DFT results

When Mn on an Al site at the Σ3 (112)[11̄0] symmetric tilt grain boundary of L1_2-ordered Al₃Sc (most compressed Al substitutional site, solute coverage 1/1.64 nm⁻²) is calculated with r²SCAN (remark: not checked against measurements), the E_seg relative to a substitutional site in bulk Al₃Sc (negative if bound) is -0.11 eV.
When an O atom (neighbours Ga at 1.92 Å (which has 4 O), Zn at 1.94 Å (4 O), Ga at 2.00 Å (4 O), Ga at 2.18 Å (5 O); 2.53 Å from the defect) at interstitial H (charge 0; as H on metal; nearest metals Zn at 1.8 Å, Zn at 2.1 Å, In at 2.6 Å, Zn at 2.8 Å and In at 3.1 Å) in amorphous InGaZnO4 (cooled at 3 K/ps) is calculated with LAK on r2SCAN geometries (remark: a learned potential made the glass; the structure isn't a minimum in HSE06; this form is never the stable one in HSE06), the ¹⁷O isotropic hyperfine coupling constant is -22.4 MHz, the ¹⁷O HFC tensor principal value of least magnitude is -12.7 MHz, the ¹⁷O HFC tensor principal value of intermediate magnitude is -12.8 MHz and the ¹⁷O hyperfine principal value (largest in magnitude) is -41.7 MHz.
We ran r2SCAN with HSE06 band edges on Clᵢ in rhombohedral aluminium trifluoride (under the most favourable growth conditions for the dopant, Δμ_Cl = -1.2 eV relative to the elemental phase) (remark: a lower state may be missing; the defect may not keep this charge in a larger cell; an unsure finite-size correction; not checked against measurements) and found that its E_form at the VBM (q = +4) is 1.05 eV.
When the etch step (*Ge)2(*SiH)GeF + HF(g) → (*Ge)(*SiH)GeF2 + *GeH (HF breaking the Ge-Ge back bond) on H-terminated Si₀.₅Ge₀.₅(100)-(2×1) surface with one H per dimer atom (periodic surface cell, 1.22 nm² in area) is calculated with transition-state theory on rev-vdW-DF2//r2SCAN+rVV10 (remark: r2SCAN+rVV10 missed its lab check on barriers; one random arrangement of the alloy), the base-10 logarithm of the forward rate per unoccupied site in s⁻¹, from the gas at 1 Torr, 25 °C is -14.8, the base-10 logarithm of the forward rate per unoccupied site in s⁻¹, from the gas at 1 Torr, 250 °C is -7.2, the base-10 logarithm of the forward rate per unoccupied site in s⁻¹, from the gas at 1 Torr, 600 °C is -3.0, the log10 k (k in s⁻¹) at 25 °C, starting from the adsorbed state is -12.8, the log10 k (k in s⁻¹) at 250 °C, starting from the adsorbed state is -2.0 and the log10 k (k in s⁻¹) at 600 °C, starting from the adsorbed state is 3.8.